Au at an interstitial site in ferroelectric orthorhombic ZrO₂ was studied in DFT (r2SCAN) (remark: this charge state isn't settled), where its gold Bader net charge at a total defect charge of -4 equals -0.87 e and its gold Bader net charge at a total defect charge of -5 equals -0.88 e. Within DFT (r2SCAN), Au at an interstitial site in cubic Dy₂O₃ (remark: this charge state isn't settled) is found to have a gold Bader net charge at a total defect charge of -2 of -1.11 e.